GGA-PBEsol gives the band of the C-C stretch of CH bonded to two C and Ru (mixed with the bend of CH bonded to two C and Ru; the highest in wavenumber of 4 such; one mode per cell) at the reacting site after the step C5H5* → C5H4* + H* (earlier: Cp is adsorbed alone) on clean (0001) surface of ruthenium (1.0 nm² cell) (remark: the product may have lower forms) a mean internuclear distance r of the bonds taking part in the stretch of 1.429 Å.
GGA-PBEsol predicts that the band of the O-H stretch of hydrogen-bonded OH bonded to Ga and In (one mode per cell) at the reacting site before the step O-H* + O-MoO2Cl* → (O)2MoO2* + HCl (earlier: MoO2Cl2 binds at O-H and loses Cl as HCl) on amorphous InGaZnO4 surface carrying 6.9 × 10¹⁴ OH/cm² (1.2 nm² cell) (remark: one small patch, and a learned potential made the glass) has a mean internuclear distance r of the bonds taking part in the stretch of 1.003 Å.
r2SCAN+rVV10 gives the band of the antisymmetric Hf-Cl stretch of Cl bonded to Hf (mixed with the skeletal bend at Hf bonded to two Cl and three O; 2 modes per cell) at the reacting site after the step O-HfCl3* + iPrOH → O-HfCl2(OiPr)* + HCl (earlier: HfCl4 binds at O-H and loses Cl as HCl) on α-cristobalite SiO2(101) with 4.9 single silanols per nm² (1.6 nm² cell) (remark: the product may have lower forms) a mean internuclear distance r of the bonds taking part in the stretch of 2.393 Å and a bond-projected interatomic force constant in Cartesian coordinates of 11.0 eV/Å².
rev-vdW-DF2 predicts that the band of the symmetric C-H stretch of CH3 bonded to C (one mode per cell) at the reacting site after the step O-H* + AlEt3 → O-AlEt2* + C2H6 on hydroxyl-terminated monoclinic HfO2(-111) with 2.3 terminal and 2.3 bridged OH per nm² (1.3 nm² cell) (remark: the product may have lower forms) has a mean internuclear distance r of the bonds taking part in the stretch of 1.106 Å.
rev-vdW-DF2 predicts that the band of the symmetric La-O stretch of OH bonded to Hf and two La (mixed with the skeletal bend at Hf bonded to three Cl and three O; one mode per cell) at the reacting site after the step O-H* + HfCl4 → O-HfCl3* + HCl on hydroxylated hexagonal La2O3(0001), with 10.0 OH per nm² (1.2 nm² cell) (remark: one of several forms of this termination; the product may have lower forms) has a mean internuclear distance r of the bonds taking part in the stretch of 2.531 Å.
r2SCAN+rVV10 predicts that the band of the O-H stretch of hydrogen-bonded OH bonded to Si (one mode per cell) at the reacting site after the step O-H* + HfCl4 → O-HfCl3* + HCl on β-Si3N4(0001) with 6.0 OH and 6.0 NH per nm² (1.5 nm² cell) (remark: the product may have lower forms) has a mean internuclear distance r of the bonds taking part in the stretch of 0.968 Å, a bond-projected interatomic force constant in Cartesian coordinates of 45.8 eV/Å² and a H-bond contact distance between H and N of 2.11 Å.
rev-vdW-DF2 gives the band of the Si-O stretch of OH bonded to Si (mixed with the bend of OH bonded to Si; motion of the slab's own bonds; one mode per cell) at the reacting site after the step H2O(g) → OH* + H* (at two bonded surface atoms (bare Si and bare Si)) on otherwise hydrogen-terminated Si(110) surface (1.3 nm² cell) (remark: the product may have lower forms) a mean internuclear distance r of the bonds taking part in the stretch of 1.679 Å.
GGA-PBEsol predicts that the band of the C-C stretch of CH bonded to two C (mixed with the bend of CH bonded to two C; bend of CH bonded to two C and two Co; the 3rd highest in wavenumber of 4 such; one mode per cell) at the reacting site after the step aniline → NHPh* + H* (aniline dissociates at a bond to H) on clean (0001) surface of cobalt (0.8 nm² cell) (remark: the product may have lower forms) has a mean internuclear distance r of the bonds taking part in the stretch of 1.442 Å.
GGA-PBEsol predicts that the band of the C-C stretch of CH3 bonded to C (one mode per cell) at the reacting site before the step Et* + H* → C2H6 (earlier: C2H6 dissociates at a bond to H) on clean (110) surface of molybdenum (1.1 nm² cell) has a mean internuclear distance r of the bonds taking part in the stretch of 1.511 Å.
r2SCAN+rVV10 gives the band of the Ge-H stretch of GeH bonded to three Ge (4 modes per cell) at the reacting site after the step Ge-H* + MoO2Cl2 → Ge-MoO2Cl* + HCl on Ge(111):H with one H on every atop site (1.2 nm² cell) (remark: the product may have lower forms) a mean internuclear distance r of the bonds taking part in the stretch of 1.541 Å and a bond-projected interatomic force constant in Cartesian coordinates of 15.1 eV/Å².